Computed values

cubic Cu (copper) in Fm-3m, cubic, (111) cleavage through a layer of substitutional Pt on Cu sites, 4.52 Pt per nm² or 1 per 4 primitive cells of the plane, neutral cell, cut between atomic planes 2.06 Å apart
functional: PBEsol on rescaled r2SCAN geometries
remark: the same calculation in r2SCAN missed its lab check
change in the relaxed work of separation per Pt atom (its segregation energy from the crystal to the new surface, negative if it embrittles): -0.06 eV
relative change in the relaxed work of separation (from the pure crystal's): -1.4 %